Computed values

DFT-r2SCAN gives h-BN-like bulk AlN (layers kept flat) with 4.17% cation-site Ca and 4.17% anion-site O substitution (fully relaxed, single Al₄₆Ca₂N₄₆O₂ SQS) (remark: not checked against measurements) a relative energy with respect to the wurtzite phase of 221.9 meV per formula unit. r2SCAN-D4//ωB97X-D3(BJ) predicts that the gas-phase dissociative electron attachment e⁻ + WF5(OSiMe3) → WF4(OSiMe3)⁻ + F (remark: not checked against measurements; a ground state's spin is unsure) has a reaction threshold energy from thermochemistry at 0 K of 3.97 eV.